Calculated properties

Crystal  System  Theory  Remark  one third of the trace of the 14N hyperfine tensor A, atom with the most spin, charge state +4 [MHz]
N on O's site near the interface of amorphous HfO2 on amorphous In3GaZn2O8  0.5 Å into the amorphous HfO2 from interface 1, at a site bonded to 2 Hf + 1 In + 1 Zn  HSE06  one site in one model; this method missed its lab check  40.2